tetragonal In2AuTi (P4/mmm, tetragonal) by LDA => volume per atom 18.2 Å3/atom
monoclinic Ge4SeTe3 (Pm, monoclinic), at 6 GPa by HSE => calculated bandgap 0.27 eV